Calculated properties

| formula | case | method | remark | result |
|---|---|---|---|---|
| gas-phase dissociation RhCp(CO)(py) → RhCp(CO) + pyridine | py: pyridine | ωB97M-V//ωB97X-D3(BJ) | not checked against measurements; a ground state's spin is unsure | bond cleavage energy at 0 K 1.44 eV |
| amorphous InGaZnO4 (cooled at 3 K/ps) | O atom (bonded to 1 In, 1 Ga and 1 Zn; 3.53 Å from the defect) at interstitial H (charge +1; as a hydroxyl; nearest metals Zn at 2.4 Å, Zn at 2.5 Å, In at 2.6 Å, Ga at 2.9 Å and In at 3.0 Å) | LAK on r²SCAN geometries | such values missed their lab check; a learned potential made the glass; includes a lasting rearrangement of the glass | ¹⁷O QCC (C_Q) 4.30 MHz |